## ZrSe₃ in P2₁/m
PBE0 results
static k value: 10

## orthorhombic perovskite LaGaO₃
r²SCAN+D3 results
static k value: 26
lab value: static permittivity = 26 (orthorhombic perovskite)

## HoFeO₃ perovskite
HSEsol results
static k value: 24

## Ba2CoWO6 in Fm-3m
PBEsol+U results
remark: on the crystal relaxed again in that, with a U of 3.32 eV on Co and 6.2 eV on W
static k value: 24
lab value: Ba(Co0.5W0.5)O3 (alloy, Fm-3m): static permittivity = 19 (ceramic, at microwave frequency)